First-principles data

| formula | system | theory | remark | result |
|---|---|---|---|---|
| decomposition of surface-bound CH into carbon and H adatoms on W(110) | - | RPBE//rev-vdW-DF2 | - | reaction barrier measured from the adsorbed reactant 1.32 eV |
| elementary step chain-C6* → CCCC* + C2* over Ru(10-15) | chain-C6: a chain of bare carbon atoms | r2SCAN+rVV10//rev-vdW-DF2 | the same calculation in rev-vdW-DF2 missed its lab check | reaction barrier measured from the adsorbed reactant 0.96 eV |
| SiCl3CH3* → SiCl2CH3* + Cl* on the Si-terminated TaSi2(10-12) surface | - | optB88-vdW//rev-vdW-DF2 | the same calculation in rev-vdW-DF2 missed its lab check | reaction barrier measured from the adsorbed reactant 0.62 eV; transition-state energy referenced to the vapour-phase reactant 0.08 eV |
| the reaction SiH2I* → SiH2* + I* on Si-terminated MnP-type RhSi(011) (axes b < a < c) | - | r2SCAN+rVV10//rev-vdW-DF2 | the same calculation in rev-vdW-DF2 missed its lab check | reaction barrier measured from the adsorbed reactant 0.11 eV |
| the reaction CH2NH* → CHNH* + H* on Cu(111) | - | rev-vdW-DF2 | this method missed its lab check | reaction barrier measured from the adsorbed reactant 1.15 eV; transition-state energy referenced to the vapour-phase reactant 0.40 eV |
| bond cleavage in Ta(CH3O)2(NH)* yielding Ta(CH3O)2N* + H* on ε-TaN(10-11) terminated by N atoms | - | optB88-vdW//rev-vdW-DF2 | the same calculation in rev-vdW-DF2 missed its lab check | reaction barrier measured from the adsorbed reactant 1.03 eV |
| reaction Nb(N(CH3)2)2* → Nb(N(CH3)2)* + N(CH3)2* on Si-terminated NbSi2(10-12) | - | RPBE//rev-vdW-DF2 | - | reaction barrier measured from the adsorbed reactant 0.39 eV |
| surface reaction CNH2_ads → NH2_ads + C_ads at the Al/Ni-terminated (110) surface of NiAl | - | r2SCAN+rVV10//rev-vdW-DF2 | the same calculation in rev-vdW-DF2 missed its lab check | reaction barrier measured from the adsorbed reactant 0.75 eV |
| dissociation of adsorbed Rh(CH2CHCH) into Rh* and CH2CHCH* on Rh(111) | - | optB88-vdW//rev-vdW-DF2 | the same calculation in rev-vdW-DF2 missed its lab check | reaction barrier measured from the adsorbed reactant 0.58 eV |
| the reaction AlCl* → Al* + Cl* on Al/Co-terminated CoAl(110) | - | optB88-vdW//rev-vdW-DF2 | the same calculation in rev-vdW-DF2 missed its lab check | reaction barrier measured from the adsorbed reactant 1.00 eV; transition-state energy referenced to the vapour-phase reactant -1.92 eV |
| CH3C(CH)O(a) → CH3C(C)O(a) + H(a) on the Mo(321) facet | - | RPBE//rev-vdW-DF2 | - | reaction barrier measured from the adsorbed reactant 0.45 eV |
| the reaction Co(CO)* → Co* + CO* on Co/Si-terminated CoSi(100) precovered with 9.4 SiCl per nm² | 1.17 nm² cell | optB88-vdW//rev-vdW-DF2 | the same calculation in rev-vdW-DF2 missed its lab check on clean surfaces' barriers; the layer rearranges into a higher form than its reference, and a lower one may exist; the barrier may be too high, as the path starts above the reactants' lowest state | reaction barrier measured from the adsorbed reactant 1.61 eV; reverse barrier height, E_b,rev, from products at infinite separation on the surface 1.27 eV |
| surface reaction SiI3N(C(CH3)(NCH3))(CH3)(ads) → Me-amd(ads) + SiI3(ads) on IrSi(011) (Si termination, b < a < c) | Me-amd: N,N'-dimethylacetamidinate | rev-vdW-DF2 | this method missed its lab check; a lower, chelated state may have been missed; the path may rise further; a lower path, on which other bonds change too, may exist; only an estimate, as no saddle converged; further bonds break past the saddle | reaction barrier measured from the adsorbed reactant 0.55 eV |
| dissociation step *Rh(PF3)2 → *Rh(PF3) + *PF3 on the (110) facet of RhAl terminated by both Al and Rh | - | optB88-vdW//rev-vdW-DF2 | the same calculation in rev-vdW-DF2 missed its lab check; an earlier saddle may be higher | reaction barrier measured from the adsorbed reactant 0.68 eV |
| reaction CH3CHCH(a) → CH3CCH(a) + H(a) on Al-terminated γ-TiAl(110) | - | optB88-vdW//rev-vdW-DF2 | the same calculation in rev-vdW-DF2 missed its lab check; the saddle is mainly another motion than the bond's breaking | reaction barrier measured from the adsorbed reactant 0.56 eV |
| the reaction CH3NH2* → CH2NH2* + H* on Al-terminated RuAl(100) | - | optB88-vdW//rev-vdW-DF2 | the same calculation in rev-vdW-DF2 missed its lab check; the program warned about an electronic state | reaction barrier measured from the adsorbed reactant 1.54 eV |
| CH3CH(CH3)NCH(O)CHNCH(CH3)CH3* fragmentation step giving CH3CH(CH3)NCHCHO* + CH3CH(CH3)N* on an Ni(111) slab | - | rev-vdW-DF2 | this method missed its lab check | reaction barrier measured from the adsorbed reactant 0.54 eV |
| the reaction SiCl3CH3* → CH3* + SiCl3* on Ni/Si-terminated NiSi(111) | - | RPBE//rev-vdW-DF2 | only an estimate, as no saddle converged; the reactant is unbound in this method, so this means little | reaction barrier measured from the adsorbed reactant 1.53 eV |
| SiFI* dissociation to SiF* + I* on Ni-terminated δ-Ni2Si(100) (cell axes ordered b < a < c) | - | RPBE//rev-vdW-DF2 | an adsorbate has partly split; the saddle is mainly another motion than the bond's breaking | reaction barrier measured from the adsorbed reactant 0.27 eV |
| *AlH(CH3)2F → *AlH(CH3)F + *CH3 on the Al-terminated (110) facet of Al3Ta | - | r2SCAN+rVV10//rev-vdW-DF2 | the same calculation in rev-vdW-DF2 missed its lab check | reaction barrier measured from the adsorbed reactant 0.75 eV |
| Al3Ti(110) surface reaction AlH(N(CH3)2) → AlH + N(CH3)2 (Al termination, all species adsorbed) | - | RPBE//rev-vdW-DF2 | - | reaction barrier measured from the adsorbed reactant 0.78 eV |
| the reaction Ti(NH2)Br2* → Ti(HBr)(NH)Br* on N/Ti-terminated TiN(100) | - | rev-vdW-DF2 | this method missed its lab check; probably too high; only an estimate, as no saddle converged | reaction barrier measured from the adsorbed reactant 2.89 eV |
| reaction Mo((CH3)3CN)2(NH)* → Mo((CH3)3CN)2* + NH* on Mo/N-terminated β-Mo2N(001) | - | optB88-vdW//rev-vdW-DF2 | the same calculation in rev-vdW-DF2 missed its lab check | reaction barrier measured from the adsorbed reactant 1.11 eV |
| SiCl3OCH(CH3)2* → CH3CH(CH3)O* + SiCl3* on TiSi2(021) (C49, Si-term., a < c < b) | - | optB88-vdW//rev-vdW-DF2 | the same calculation in rev-vdW-DF2 missed its lab check; a lower path, on which other bonds change too, may exist | reaction barrier measured from the adsorbed reactant 1.41 eV; transition-state energy referenced to the vapour-phase reactant 0.70 eV |
| the reaction CH3C(O)CC(CH3)O* → CH3CCC(CH3)O* + O* on Ru/Si-terminated CsCl-type RuSi(110) | - | optB88-vdW//rev-vdW-DF2 | the same calculation in rev-vdW-DF2 missed its lab check | reaction barrier measured from the adsorbed reactant 1.18 eV |
| formation of C5H5* and SiCl* from cyclo[CH(SiCl)CHCHCHCH]* on silicon-terminated TiSi(210) (axis convention b < c < a) | - | RPBE//rev-vdW-DF2 | the saddle has no imaginary mode on a rigid slab | reaction barrier measured from the adsorbed reactant 0.63 eV |
| CH3CH(CH2)OH(a) → CH2CH(CH2)OH(a) + H(a) on the Ir(111) facet | - | r2SCAN+rVV10//rev-vdW-DF2 | the same calculation in rev-vdW-DF2 missed its lab check | reaction barrier measured from the adsorbed reactant 0.48 eV |
| CH3N* → CH3* + N* on Si-terminated HfSi(210) (b < c < a) | - | rev-vdW-DF2 | this method missed its lab check | reaction barrier measured from the adsorbed reactant 1.67 eV |
| the reaction W(C6H6)* → W* + C6H6* on Si-terminated tetragonal WSi2(112) | - | rev-vdW-DF2 | this method missed its lab check; only an estimate, as no saddle converged | reaction barrier measured from the adsorbed reactant 2.33 eV |
| dissociation of CHCHCHCHCH* into CHCHCHCCH* and H* on Si-terminated hexagonal MoSi2(10-11) | - | optB88-vdW//rev-vdW-DF2 | the same calculation in rev-vdW-DF2 missed its lab check | reaction barrier measured from the adsorbed reactant 1.07 eV |
| reaction Ni(Me-amd)* → Ni(CH3NC(CH2)NCH3)* + H* on Si-terminated NiSi2(111) | Me-amd: N,N'-dimethylacetamidinate | RPBE//rev-vdW-DF2 | - | reaction barrier measured from the adsorbed reactant 1.75 eV |
| the reaction cyclo[C(CH2)CCHCHCH]* → cyclo[C(CH2)CCCHCH]* + H* on Sc/Si-terminated ScSi(010) (axes c < a < b) | - | optB88-vdW//rev-vdW-DF2 | the same calculation in rev-vdW-DF2 missed its lab check | reaction barrier measured from the adsorbed reactant 1.54 eV |